Simulation summary

Calculations on a near-interface O vacancy in SiO2/4H-SiC(1-100) (d = 5.5 Å from interface 1 into a-SiO2, local coordination 2 × Si) with r2SCAN meta-GGA (remark: one site in one model; a metastable level in HSE06; the same calculation in HSE06 missed its lab check) yield a transition level above valence band of 4H-SiC (+2/+1) of 0.32 eV.